BrCl (Pbam) by r²SCAN+rVV10 => density 3.35 g/cm³, energy above competing phases 35 meV/atom, cohesive energy 1.49 eV/atom
cubic AlBaF₆Rb (F-43m, #216) by r²SCAN+rVV10 => density 4.56 g/cm³, energy above competing phases 11 meV/atom, cohesive energy 5.24 eV/atom
Hf2ZrFe5 (R-3m) by r2SCAN meta-GGA => density 9.98 g/cm³, energy above competing phases 53 meV/atom, cohesive energy 5.39 eV/atom, states at Fermi level 0.60 per eV per atom
tetragonal Al₇Fe₄Ti₅ (P4mm, #99) by DFT (PBE) => density 4.72 g/cm³, cohesive energy 4.77 eV/atom, states at Fermi level 0.63 per eV per atom
hexagonal Ni₃Si₂Y (P6/mmm, #191) by DFT (PBE) => density 6.31 g/cm³, energy above competing phases 47 meV/atom, cohesive energy 5.32 eV/atom, states at Fermi level 0.74 per eV per atom
Na2AlBO4 (I-4) by r2SCAN meta-GGA => density 2.99 g/cm³, energy above competing phases 49 meV/atom, cohesive energy 5.49 eV/atom
tetragonal BeN₄V₂ (I-4, #82), spin polarization neglected by r2SCAN meta-GGA => density 3.59 g/cm³, cohesive energy 5.39 eV/atom
NaCu2NbS4 (Ama2) by r2SCAN meta-GGA => density 3.22 g/cm³, energy above competing phases 24 meV/atom, cohesive energy 4.28 eV/atom